DFT results

According to r2SCAN, the (110) surface of Nb2MoCo in P4/mmm (4.5 Å film) (remark: doubtful) has a WF of 4.4 eV.
According to HSE06, a (101) film of VCu2 (about 10 Å thick ({331} on the underlying cubic axes)) has a WF of 4.3 eV.
At the BEEF-vdW level, Cu5Pt6As(001) surface in Immm (5.9 Å thick film) shows a WF of 5.3 eV.
At the r2SCAN level, the (10-10) surface of delafossite AgAlO2 in R-3m (4.2 Å film) shows a WF of 5.6 eV.